DFT results

## thermal ALD of TiSi2 on Si-terminated C54-TiSi2(111) from TiCpCl3, then SiH3N(CH3)2, doses: 10 Pa for 2 s then 100 Pa for 10 s, with 5 s purges
a mean-field microkinetic model on RPBE//rev-vdW-DF2 (worse than guessing on published processes) results
remark: this model missed its lab check; the model has no sink for the precursor's carbon, so any that stays limits growth; saturation is unsure, as dense layers rebuild the surface; no growth of TiSi2; that may be false, as this functional puts deposition too far uphill
net Si atom uptake per ALD cycle at 200 °C: 0.00 atoms/nm²
net Ti atom uptake per ALD cycle at 200 °C: 0.00 atoms/nm²
net Si atom uptake per ALD cycle at 300 °C: 0.00 atoms/nm²
net Ti atom uptake per ALD cycle at 300 °C: 0.00 atoms/nm²
net Si atom uptake per ALD cycle at 400 °C: 0.00 atoms/nm²
net Ti atom uptake per ALD cycle at 400 °C: 0.00 atoms/nm²

## thermally activated (plasma-free) ALD of WSi2 on tetragonal WSi2(112) with Si termination, half-cycles in the order WF6, SiH3N(CH3)2, doses: 10 Pa for 2 s then 100 Pa for 10 s, with 5 s purges
a mean-field microkinetic model on r2SCAN+rVV10//rev-vdW-DF2 (worse than guessing on published processes) results
remark: this model missed its lab check; some by-products' volatility is assumed; saturation is unsure, as dense layers rebuild the surface; self-limited growth
net Si atom uptake per ALD cycle at 300 °C: 15 atoms/nm²
net W atom uptake per ALD cycle at 300 °C: 7.5 atoms/nm²

## thermal ALD of TaSi2 on Si-terminated TaSi2(10-12) using TaCl5 and then SiH2I2, doses: 10 Pa for 2 s then 100 Pa for 10 s, with 5 s purges
a mean-field microkinetic model on rev-vdW-DF2 (worse than guessing on published processes) results
remark: this model missed its lab check; some by-products' volatility is assumed; self-limited growth
net Si atom uptake per ALD cycle at 300 °C: 2.1 atoms/nm²
net Ta atom uptake per ALD cycle at 300 °C: 1.0 atoms/nm²